rhombohedral LaYSb2(11-20) in R-3m, 4.5 Å film by MACE-MPA-0 (machine-learned potential) → specific surface energy 0.83 J m-2